DFT results

| Compound | Case | Theory | Remark | Shortest H-bond length H···A (accepted from N) [Å] | Height along the surface normal, measured from the adsorbate-free slab's topmost heavy atom [Å] |
|---|---|---|---|---|---|
| NH2/NH-terminated β-Si3N4(0001) with 6.0 NH2 nm⁻² and 6.0 NH nm⁻² | I atom (no bond to the surface; accepting 3 H bonds from N) of reacted HI (split into I (with no bond to the surface) and H (on N)), at a coverage of 0.67/nm² | r²SCAN+rVV10 | other products may be lower | 2.35 | 2.3 |